Compound & System & Method & Remark & Result \\
\hline
NH$_{2}$/NH-terminated β-Si$_{3}$N$_{4}$(0001) (6.0 NH$_{2}$ nm⁻², 6.0 NH nm⁻²) & reaction N-Hf(C5H5)(NMe2)2* + NH3 → N-Hf(C5H5)(NH2)(NMe2)* + HNMe2 (co-reactant's ligand exchange; following N-H* + HfCp(NMe2)3 → N-Hf(C5H5)(NMe2)2* + HNMe2; the grafted Hf is bonded to one NH of the surface), lateral cell area of 1.50 nm² & ωB97M-V//r2SCAN+rVV10 & not checked against measurements & E$_{ads}$ of the unreacted molecule (negative = bound) -0.33 eV; reaction energy from separated reactants to separated products 0.11 eV; energy of the separated products relative to the separated reactants, at the best site found -0.13 eV; product-complex energy relative to the separated reactants (products adsorbed, not yet desorbed) 0.01 eV; product desorption energy 0.10 eV \\
anatase-phase TiO$_{2}$ with 2 Ti replaced by Al and 2 O replaced by F in a cell of 8 formula units & lowest-energy config. found, stress σ = 0, s.g. P2221 & r2SCAN+rVV10 & not checked against measurements & shortest cell length 3.734 Å; length of the intermediate cell axis 3.734 Å; length of the longest cell axis 9.524 Å; V/Z 33.20 Å³; largest atomic shift from an ideal position 0.21 Å \\
the gas-phase oxidative addition Rh(acac)(CO) + CH4 → RhH(acac)(CH3)(CO) & acac: acetylacetonate & ωB97M-V//ωB97X-D3(BJ) & this method missed its lab check on activation energies & ΔH$_{TS}$ (298 K, singlet, step 2 of 2, vs. separated reactants) -18.2 kJ/mol \\
gaseous MoO2I2 & name: diiododioxomolybdenum & r2SCAN-D4//ωB97X-D3(BJ) & not checked against measurements; probably a little low, as the bonds to iodine come out too short & VEA 2.07 eV; vertical detachment energy of the anion 2.84 eV \\